Computed values

DFT (r2SCAN) predicts that Sr2HfSe4 (Pbam) has a conduction-band effective mass of 0.54 mₑ.
WC gives CaZrRhAl (F-43m) a conduction-band effective mass of 1.45 mₑ.